Formula	Symmetry	System	Functional	Remark	Result
CH3 adsorbed on Si-terminated CoSi2(111) precovered with 2.7 Me-amd per nm²	-	1.49 nm² cell, Me-amd: N,N'-dimethylacetamidinate	optB88-vdW//rev-vdW-DF2	the same calculation in rev-vdW-DF2 missed its lab check on clean surfaces; the layer has a lower arrangement that the search missed; the clean surface's cell may differ in width	change in adsorption energy from the clean surface (positive if weaker) -0.29 eV
HfZrO4	Pc	S on O's site, polar orthorhombic phase, Hf and Zr in alternate (001) planes, charge +3, spin 1/2, on the O site with 2 Hf and 1 Zr at a mean 2.11 Å, about C1 symmetry, nucleus: Zr with 7 O at 1.97 to 2.37 Å, 4.38 Å from the atom with the most spin	DD-PBE0 on HSE06 geometries	this charge is never the stable one; the isotropic part is numerically unsure by about 3 MHz; the isotropic part lacks core polarization	isotropic ⁹¹Zr hyperfine coupling a -4.18 MHz